First-principles data

1. beta-Co2As2O7 (C2/m): r2SCAN+U shifted to the HSE06 gap refractive index at 589 nm (at 31° from a) 1.88, refractive index at 589 nm (at 43° from c) 1.90, refractive index at 589 nm (along b) 1.90
2. La5NiTe2 (Pbam): r2SCAN+rVV10 elastic constant (C44) 37.4 GPa, elastic constant (C55) 35.1 GPa, elastic constant (C66) 23.6 GPa
3. Ti9S2 (I41/amd): r2SCAN nearest neighbours (Ti–S) 2.38 Å, nearest neighbours (Ti–Ti) 2.61 Å
4. CuTiTe2 (P21/m): r2SCAN nearest neighbours (Cu–Cu) 2.57 Å, nearest neighbours (Cu–Te) 2.61 Å, nearest neighbours (Ti–Te) 2.75 Å
5. Y2Fe (C2/m): r2SCAN formation energy 0.09 eV/atom
6. Ag3Po2Cl2 (C2/m): r2SCAN+rVV10 states at the Fermi level per eV per atom of its element (Ag 4d) 0.17, states at the Fermi level per eV per atom of its element (Po 6p) 1.03, states at the Fermi level per eV per atom of its element (Cl 3p) 0.16
7. MnRh3S4 (P-43m): r2SCAN hydrostatic bulk modulus 55.8 GPa
8. Ba7Al13 (P-3m1): r2SCAN wavelength (dip in reflectance) 620 nm, reflectance (dip in reflectance) 53 %
9. CaSn2S5 (Pmmn): r2SCAN+rVV10 (remark: elastically unstable) density 3.39 g/cm³
10. Sc4MgRh2Ga (R-3m): r2SCAN formation energy -0.66 eV/atom
11. TiMn3Rh4 (P4/mmm): r2SCAN volume 14.2 Å³/atom
12. LaNiPdGe2 (P4/nmm): r2SCAN mean Bader basin volume (La) 20.8 Å³, mean Bader basin volume (Ni) 14.8 Å³, mean Bader basin volume (Pd) 19.2 Å³, mean Bader basin volume (Ge) 17.9 Å³